formula; space group; functional; result
La2TiPt4Si3; P-4m2; r2SCAN meta-GGA; "mean Bader charge (La) 1.59 e; mean Bader charge (Ti) 1.37 e; mean Bader charge (Pt) -1.58 e; mean Bader charge (Si) 0.59 e"
Co4Ni8Rh; C2/m; r2SCAN meta-GGA; "mean Bader charge (Co) 0.21 e; mean Bader charge (Ni) -0.06 e; mean Bader charge (Rh) -0.38 e"
Rh6CuZn; C2/m; r2SCAN meta-GGA; "mean Bader charge (Rh) -0.12 e; mean Bader charge (Cu) 0.23 e; mean Bader charge (Zn) 0.50 e"
La3Pd2Si3; Cmcm; r2SCAN meta-GGA; "mean Bader charge (La) 1.54 e; mean Bader charge (Pd) -1.04 e; mean Bader charge (Si) -0.84 e"
CsK2Ca2Cl7; I4/mmm; r2SCAN+rVV10; "mean Bader charge (Cs) 0.88 e; mean Bader charge (K) 0.89 e; mean Bader charge (Ca) 1.58 e; mean Bader charge (Cl) -0.83 e"
Ta2Nb4Mo; P-1; r2SCAN meta-GGA; "mean Bader charge (Ta) -0.01 e; mean Bader charge (Nb) 0.14 e; mean Bader charge (Mo) -0.56 e"
Li3Ce2NpS6; C2/m; r2SCAN meta-GGA; "mean Bader charge (Li) 0.91 e; mean Bader charge (Ce) 1.85 e; mean Bader charge (Np) 1.88 e; mean Bader charge (S) -1.39 e"
Sr5Fe4WO15; C2/m; r2SCAN+U; "mean Bader charge (Sr) 1.64 e; mean Bader charge (Fe) 1.94 e; mean Bader charge (W) 3.17 e; mean Bader charge (O) -1.27 e"
C12H36AlCl3O6S6; R-3; r2SCAN+rVV10; "mean Bader charge (Al) 2.61 e; mean Bader charge (H) 0.11 e; mean Bader charge (C) -0.23 e; mean Bader charge (O) -1.41 e; mean Bader charge (S) 1.21 e; mean Bader charge (Cl) -0.81 e"
KInSiSe2S; C2/m; r2SCAN+rVV10; "mean Bader charge (K) 0.83 e; mean Bader charge (In) 0.60 e; mean Bader charge (Si) 2.43 e; mean Bader charge (Se) -1.22 e; mean Bader charge (S) -1.43 e"
caesium niobate; P-1; r2SCAN meta-GGA; "mean Bader charge (Cs) 0.88 e; mean Bader charge (Nb) 2.79 e; mean Bader charge (O) -1.22 e"
Zr4Rh2N; Fd-3m; r2SCAN meta-GGA; "mean Bader charge (Zr) 1.50 e; mean Bader charge (Rh) -2.05 e; mean Bader charge (N) -1.90 e"
HfAu5; Cmmm; r2SCAN meta-GGA; "mean Bader charge (Hf) 1.99 e; mean Bader charge (Au) -0.40 e"
TiRu4Si3; Pmmm; r2SCAN meta-GGA; "mean Bader charge (Ti) 1.46 e; mean Bader charge (Ru) -0.85 e; mean Bader charge (Si) 0.64 e"
GaAl; P-1; r2SCAN meta-GGA; "mean Bader charge (Ga) -0.53 e; mean Bader charge (Al) 0.53 e"
ZrMoO4; I4_1/amd; r2SCAN+U; "mean Bader charge (Zr) 2.72 e; mean Bader charge (Mo) 2.38 e; mean Bader charge (O) -1.27 e"